Task: estimate the PW91 result for Cl on the S site (site 1 of 3) in ordered BeZn2S1.5Se1.5 [P1] (1/9 substitution) (remark: doubtful: it includes the strain energy of another functional's geometry).
Answer: substitution energy 1.7 eV

Task: estimate the r2SCAN result for N substituting for O (next to 2 Nb) in Ba2ZrNbO6 [P4/mmm] (1 in 24) (remark: doubtful).
Answer: substitution energy 2.5 eV

Task: estimate the PET-OMAD-S (machine-learned potential) result for Ge on the Al site (site 3 of 3) in ordered In0.2Ga0.2Al0.6As [R3m] (1/12 substitution).
Answer: substitution energy 1.1 eV

Q: What does PET-MAD-S 1.6 (machine-learned potential) give for B on the Si site (site 4 of 4) in ordered Ge0.125Si0.875 [P-4m2] ((001)-oriented, in-plane biaxial strain of -3%, 1 of 28 sites doped)?
A: The substitution energy is 0.3 eV.

Task: estimate the PET-OMAD-S (machine-learned potential) result for Ga substituting for Ge in Ti2SiGe [P2/m] (under +1.5% of biaxial strain in the (001) plane (on the ordered crystal's own axes), 1 in 6).
Answer: substitution energy 0.0 eV

Task: estimate the PET-OMAD-S (machine-learned potential) result for Cu on the Si site (next to 2 Co and 2 Ni) in CoNi2Si6 [Immm] (1/24 substitution).
Answer: substitution energy 0.5 eV

Task: estimate the PET-OMAD-S (machine-learned potential) result for Cd on the Ga site in Pd5GaAs [P4/mmm] (1/4 substitution).
Answer: substitution energy 0.8 eV

Q: What does PBE give for As on the S site in a sheet of ordered GeSe0.75S0.25 (1/4 substitution)?
A: The substitution energy is 1.5 eV.

Task: estimate the LDA result for Ta on the Mo site (site 1 of 3) in ordered W0.25Mo0.75Se2 [Pmm2] (1/6 substitution) (remark: doubtful: it includes the strain energy of another functional's geometry).
Answer: substitution energy -0.3 eV

Q: What does MACE-MPA-0 (machine-learned potential) give for C substituting for N (site 3 of 4) in GeSi2N4 [P21/m] (1 in 16)?
A: The substitution energy is 2.7 eV.

Task: estimate the PBEsol result for V substituting for Zr (8-fold site) in Zr3GeO8 [I-42m] (1 in 6) (remark: doubtful).
Answer: substitution energy 5.1 eV

Q: What does PET-OMat-S (machine-learned potential) give for Sb on the Si site in MoSiC2 [P6_3mc] (1/8 substitution)?
A: The substitution energy is 2.9 eV.

Q: What does LDA give for Ta on the Mo site in ordered NbW0.5Mo0.5S4 [Pmm2] (1/4 substitution) (remark: doubtful: it includes the strain energy of another functional's geometry)?
A: The substitution energy is -0.4 eV.

Task: estimate the rev-vdW-DF2 result for P on the S site (site 3 of 3) in ordered WS1.5Te0.5 [P3m1] (1/12 substitution).
Answer: substitution energy 1.5 eV

Task: estimate the PBE result for Ga on the Ge site in GeSi2 [P-3m1] (+1% equibiaxial strain in (0001) ∥ cubic {111}, replacing 1 in every 8) (remark: doubtful: the cell isn't fully relaxed).
Answer: substitution energy 0.4 eV

Q: What does revPBE+D3(BJ) give for Se on the Cl site in SiPCl [P1] (1/10 substitution) (remark: doubtful: it includes the strain energy of another functional's geometry)?
A: The substitution energy is 0.9 eV.

Task: estimate the PBE+D3(BJ) result for Sb substituting for S in S [P3221] (1 in 27) (remark: doubtful: it includes the strain energy of another functional's geometry).
Answer: substitution energy 0.7 eV

Q: What does PBE give for P on the O site (3-fold site) in LaSc2RuO6 [R3] (1/24 substitution) (remark: doubtful: it includes the strain energy of another functional's geometry)?
A: The substitution energy is 4.3 eV.

Q: What does PBEsol give for Ta substituting for Re in Li2IrReO6 [R3] (1 in 4) (remark: doubtful)?
A: The substitution energy is -3.5 eV.

Q: What does PET-OMat-S (machine-learned potential) give for Sb on the Sn site in ordered Sn0.5Si1.5GeC [P3m1] (1/4 substitution)?
A: The substitution energy is 1.2 eV.

Task: estimate the r2SCAN result for O on the N site (site 2 of 2) in Hf5C2N3 [C2/m] (1/9 substitution).
Answer: substitution energy -1.5 eV

Task: estimate the SevenNet-0 (machine-learned potential) result for Pb on the Hf site in Hf2Zr2C3N [R-3m] (1/8 substitution).
Answer: substitution energy 6.0 eV

Task: estimate the rev-vdW-DF2 result for Sb on the Zr site in ZrWSe2Te2 [P3m1] (1/4 substitution).
Answer: substitution energy 3.3 eV

Task: estimate the PET-MAD-S 1.6 (machine-learned potential) result for Zn on the Cu site in CuHf2Sb3 [P-4m2] (1/4 substitution).
Answer: substitution energy -0.4 eV